Calculated properties

* Ti7TaC4 (R3m), Zr substituting for Ta, 1 in 4: r2SCAN density of states within about 0.4 eV of the Fermi level 0.511 states/eV per atom